Calculated properties

compound; functional; remark; result
a single Ti adatom at a close-packed step of W(110); transition-state theory on r2SCAN+rVV10; "this method missed its lab check on barriers; the slab's magnetism may be an artefact"; "per-path rate constant for hopping along the foot of the step at 25 °C 370 s⁻¹; per-path rate constant for hopping along the foot of the step at 100 °C 37000 s⁻¹; per-path rate constant for hopping along the foot of the step at 250 °C 7.1e+06 s⁻¹; per-path rate constant for hopping along the foot of the step at 400 °C 1.3e+08 s⁻¹"
single In atom adsorbed at an A-type, square-microfaceted step of Ni(111); transition-state theory on RPBE; the same calculation in r2SCAN+rVV10 missed its lab check on barriers; "per-path rate constant for hopping along the foot of the step at 25 °C 4.9e+09 s⁻¹; per-path rate constant for hopping along the foot of the step at 100 °C 1.6e+10 s⁻¹; per-path rate constant for hopping along the foot of the step at 250 °C 6.2e+10 s⁻¹"
single Pd adatom at a densely packed step edge of Ag(100); transition-state theory on RPBE with r2SCAN+rVV10's prefactor; the same calculation in r2SCAN+rVV10 missed its lab check on barriers; "per-path rate constant for hopping along the foot of the step at 25 °C 1.5e+06 s⁻¹; per-path rate constant for hopping along the foot of the step at 100 °C 2.7e+07 s⁻¹; per-path rate constant for hopping along the foot of the step at 250 °C 7.7e+08 s⁻¹; per-path rate constant for hopping along the foot of the step at 400 °C 4.9e+09 s⁻¹"
Zn/Au(111) (single adatom, B step, triangular microfacet); transition-state theory on PBEsol with r2SCAN+rVV10's prefactor; "the same calculation in r2SCAN+rVV10 missed its lab check on barriers; only a scale, as the barrier is under 3 kT"; per-path rate constant for hopping along the foot of the step at 400 °C 1.4e+11 s⁻¹
a single Rh adatom at a B step (with a triangular microfacet) of Ir(111); transition-state theory on RPBE with r2SCAN+rVV10's prefactor; the same calculation in r2SCAN+rVV10 missed its lab check on barriers; "per-path rate constant for hopping along the foot of the step at 25 °C 33 s⁻¹; per-path rate constant for hopping along the foot of the step at 100 °C 4400 s⁻¹; per-path rate constant for hopping along the foot of the step at 250 °C 1.2e+06 s⁻¹; per-path rate constant for hopping along the foot of the step at 400 °C 2.5e+07 s⁻¹"
a single Hf adatom at an A step (with a square microfacet) of Ti(0001); transition-state theory on RPBE with PBEsol's prefactor; the same calculation in r2SCAN+rVV10 missed its lab check on barriers; "per-path rate constant for hopping along the foot of the step at 25 °C 29000 s⁻¹; per-path rate constant for hopping along the foot of the step at 100 °C 1.1e+06 s⁻¹; per-path rate constant for hopping along the foot of the step at 250 °C 6.6e+07 s⁻¹; per-path rate constant for hopping along the foot of the step at 400 °C 6.5e+08 s⁻¹"
a single Ag adatom at a close-packed step of Pt(100); transition-state theory on RPBE with r2SCAN+rVV10's prefactor; the same calculation in r2SCAN+rVV10 missed its lab check on barriers; "per-path rate constant for hopping along the foot of the step at 25 °C 1e+08 s⁻¹; per-path rate constant for hopping along the foot of the step at 100 °C 8e+08 s⁻¹; per-path rate constant for hopping along the foot of the step at 250 °C 8.5e+09 s⁻¹; per-path rate constant for hopping along the foot of the step at 400 °C 3.1e+10 s⁻¹"
Ti/Rh(111) (single adatom, B step, triangular microfacet); transition-state theory on r2SCAN+rVV10 with PBEsol's prefactor; "this method missed its lab check on barriers; the slab's magnetism may be an artefact; only a scale, as the barrier is under 3 kT"; per-path rate constant for hopping along the foot of the step at 400 °C 9.7e+10 s⁻¹
single Au atom adsorbed at an A-type, square-microfaceted step of Mg(0001); transition-state theory on r2SCAN+rVV10; "this method missed its lab check on barriers; the adatom is metastable, as it's lower once it enters or rearranges the surface"; "per-path rate constant for hopping along the foot of the step at 25 °C 330 s⁻¹; per-path rate constant for hopping along the foot of the step at 100 °C 31000 s⁻¹; per-path rate constant for hopping along the foot of the step at 250 °C 5.6e+06 s⁻¹; per-path rate constant for hopping along the foot of the step at 400 °C 9.9e+07 s⁻¹"
In/Al(111) (single adatom, B step, triangular microfacet); transition-state theory on r2SCAN+rVV10; this method missed its lab check on barriers; "per-path rate constant for hopping along the foot of the step at 25 °C 1.6e+07 s⁻¹; per-path rate constant for hopping along the foot of the step at 100 °C 1.6e+08 s⁻¹; per-path rate constant for hopping along the foot of the step at 250 °C 2.2e+09 s⁻¹; per-path rate constant for hopping along the foot of the step at 400 °C 9.6e+09 s⁻¹"
single Sb atom adsorbed at an A-type, square-microfaceted step of Pd(111); transition-state theory on PBEsol; the same calculation in r2SCAN+rVV10 missed its lab check on barriers; "per-path rate constant for hopping along the foot of the step at 25 °C 2100 s⁻¹; per-path rate constant for hopping along the foot of the step at 100 °C 140000 s⁻¹; per-path rate constant for hopping along the foot of the step at 250 °C 1.8e+07 s⁻¹; per-path rate constant for hopping along the foot of the step at 400 °C 2.6e+08 s⁻¹"